Simulation summary

Y₂InGe₂ (P4/mbm, tetragonal), partner: Al(111)
functional: r²SCAN+rVV10
work of adhesion to Al(111) (r2SCAN+rVV10): 1.57 J m⁻²
ratio of work of adhesion to work of cohesion for the interface with Al(111) (DFT, r2SCAN+rVV10): 0.72